DFT results

amorphous ternary oxide containing gallium and zinc in a mole ratio of 1 to 5, Zn atom (bonded to 4 O; 3.62 Å from the defect) at interstitial H (charge -1; as a hydroxyl; nearest metals Zn at 2.3 Å, Zn at 2.4 Å, Zn at 2.6 Å, Ga at 2.6 Å and Zn at 2.6 Å) by LAK on r2SCAN geometries (remark: such values missed their lab check; a learned potential made the glass; metals trap two of the electrons, and in HSE06 such forms are almost never as stable as charge +1; includes a lasting rearrangement of the glass) → zinc-67 quadrupolar coupling C_Q 23.0 MHz
InGaZnO4 (amorphous, low density, 5.24 g/cm³), Zn atom (bonded to 4 O; 3.94 Å from the defect) at an O vacancy with one H 3.1 Å away (charge -1; as H on metal; the missing O was bonded to 1 In, 2 Ga and 1 Zn; the metals nearest to the vacant site are Zn at 1.6 Å, In at 2.0 Å, Ga at 2.3 Å, In at 3.2 Å and Ga at 3.4 Å) by LAK on r2SCAN geometries (remark: such values missed their lab check; a learned potential made the glass; it may ionize in a larger cell; metals trap two of the electrons, and in HSE06 such forms are almost never as stable as charge +1) → zinc-67 quadrupolar coupling C_Q 23.3 MHz
amorphous ternary oxide containing indium and zinc in a mole ratio of 1 to 2, Zn atom (bonded to 4 O; 3.44 Å from the defect) at an O vacancy (charge +2; the missing O was bonded to 2 In and 1 Zn; nearest metals In at 2.1 Å, Zn at 2.2 Å, In at 2.3 Å, Zn at 2.6 Å and Zn at 3.2 Å) by r2SCAN meta-GGA (remark: such values missed their lab check; a learned potential made the glass) → zinc-67 quadrupolar coupling C_Q 23.3 MHz, electric field gradient asymmetry parameter 0.49
amorphous ternary oxide containing gallium and zinc in a mole ratio of 1 to 1, Zn atom (bonded to 4 O; 3.87 Å from the defect) at an O vacancy (charge +2; the missing O was bonded to 2 Ga and 2 Zn; nearest metals Ga at 2.2 Å, Zn at 2.4 Å, Zn at 2.5 Å, Ga at 2.6 Å and Ga at 3.2 Å) by r2SCAN meta-GGA (remark: such values missed their lab check; a learned potential made the glass) → zinc-67 quadrupolar coupling C_Q 17.4 MHz, electric field gradient asymmetry parameter 0.46
amorphous Ga-Zn oxide (Ga:Zn = 1:2), Zn atom (bonded to 4 O at 1.94 to 2.04 Å), defect-free, quenched sample 5 by r2SCAN with semicore states (remark: such values missed their lab check; a learned potential made the glass; the sign means little, as η is near 1) → zinc-67 quadrupolar coupling C_Q 14.3 MHz
amorphous ternary oxide containing indium and zinc in a mole ratio of 1 to 5, Zn atom (bonded to 4 O; 2.44 Å from the defect) at interstitial H (charge -1; as a hydroxyl; nearest metals Zn at 2.4 Å, Zn at 2.4 Å, In at 2.6 Å, Zn at 2.7 Å and In at 2.9 Å) by LAK on r2SCAN geometries (remark: such values missed their lab check; a learned potential made the glass; it may ionize in a larger cell; metals trap two of the electrons, and in HSE06 such forms are almost never as stable as charge +1; the sign means little, as η is near 1) → zinc-67 quadrupolar coupling C_Q -18.7 MHz
amorphous In-Ga-Zn-O (In:Ga:Zn = 1:1:2), Zn atom (bonded to 4 O and 1 H; to 4 O without the defect; 1.75 Å from the defect) at an O vacancy with one H 4.8 Å away (charge -1; as H on metal; the missing O was bonded to 1 In and 2 Zn; the metals nearest to the vacant site are In at 1.4 Å, Zn at 2.0 Å, Zn at 2.5 Å, Zn at 3.1 Å and Zn at 3.3 Å) by LAK on r2SCAN geometries (remark: such values missed their lab check; a learned potential made the glass; metals trap two of the electrons, and in HSE06 such forms are almost never as stable as charge +1) → zinc-67 quadrupolar coupling C_Q -16.2 MHz
amorphous In-Ga-Zn oxide (In:Ga:Zn = 2:1:3), Zn atom (bonded to 4 O; to 5 O without the defect; 2.42 Å from the defect) at interstitial H (charge -1; as H on metal; nearest metals Zn at 1.6 Å, In at 1.9 Å, Zn at 2.4 Å, Zn at 2.5 Å and Ga at 2.9 Å) by r2SCAN meta-GGA (remark: such values missed their lab check; a learned potential made the glass; usually not the lowest form at this charge) → zinc-67 quadrupolar coupling C_Q 20.7 MHz, electric field gradient asymmetry parameter 0.48
amorphous ternary oxide containing indium and zinc in a mole ratio of 1 to 3, Zn atom (bonded to 4 O; 3.36 Å from the defect) at an O vacancy (charge 0; the missing O was bonded to 2 In and 1 Zn; nearest metals Zn at 1.2 Å, In at 1.9 Å, In at 2.1 Å, Zn at 3.2 Å and Zn at 3.4 Å) by r2SCAN meta-GGA (remark: such values missed their lab check; a learned potential made the glass) → zinc-67 quadrupolar coupling C_Q 24.0 MHz, electric field gradient asymmetry parameter 0.72
amorphous ternary oxide containing indium and zinc in a mole ratio of 2 to 1, Zn atom (bonded to 4 O; 2.34 Å from the defect) at an O vacancy with one H 3.7 Å away (charge -1; as H on metal; the missing O was bonded to 1 In and 2 Zn; the metals nearest to the vacant site are Zn at 1.7 Å, In at 1.8 Å, Zn at 1.8 Å, Zn at 3.0 Å and In at 3.4 Å) by HSE06 on r2SCAN geometries (remark: such values missed their lab check; a learned potential made the glass; it may ionize in a larger cell; metals trap two of the electrons, and in HSE06 such forms are almost never as stable as charge +1) → zinc-67 quadrupolar coupling C_Q -29.8 MHz
amorphous In-Ga-Zn-O (In:Ga:Zn = 5:1:6), Zn atom (bonded to 5 O; 3.71 Å from the defect) at an O vacancy with one H 3.2 Å away (charge -1; as H on metal; the missing O was bonded to 1 In, 1 Ga and 1 Zn; the metals nearest to the vacant site are In at 1.7 Å, In at 2.0 Å, In at 2.3 Å, Zn at 2.3 Å and Zn at 3.7 Å) by r2SCAN meta-GGA (remark: such values missed their lab check; a learned potential made the glass; the structure isn't a minimum in HSE06; metals trap two of the electrons, and in HSE06 such forms are almost never as stable as charge +1) → zinc-67 quadrupolar coupling C_Q -13.2 MHz, electric field gradient asymmetry parameter 0.54
amorphous In-Ga-Zn-O (In:Ga:Zn = 1:3:6), Zn atom (bonded to 5 O; 2.66 Å from the defect) at an O vacancy holding one H (charge +1; as H on metal; the missing O was bonded to 1 Ga and 3 Zn; nearest metals Zn at 1.6 Å, Ga at 2.3 Å, Zn at 2.5 Å, Ga at 3.0 Å and Zn at 3.2 Å) by HSE06 on r2SCAN geometries (remark: such values missed their lab check; a learned potential made the glass) → zinc-67 quadrupolar coupling C_Q 15.8 MHz
amorphous ternary oxide containing gallium and zinc in a mole ratio of 2 to 1, Zn atom (bonded to 4 O at 1.90 to 2.06 Å), quenched, defect-free, sample ID 3 by r2SCAN with semicore states (remark: such values missed their lab check; a learned potential made the glass; the sign means little, as η is near 1) → zinc-67 quadrupolar coupling C_Q 20.2 MHz
amorphous In-Ga-Zn-O (In:Ga:Zn = 1:2:1), Zn atom (bonded to 4 O; to 3 O without the defect; 3.47 Å from the defect) at an O vacancy holding one H (charge +1; as H on metal; the missing O was bonded to 2 Ga and 1 Zn; nearest metals Ga at 1.7 Å, Zn at 2.2 Å, Ga at 2.9 Å, Ga at 3.0 Å and Zn at 3.3 Å) by r2SCAN meta-GGA (remark: such values missed their lab check; a learned potential made the glass; includes a lasting rearrangement of the glass) → zinc-67 quadrupolar coupling C_Q 35.5 MHz, electric field gradient asymmetry parameter 0.60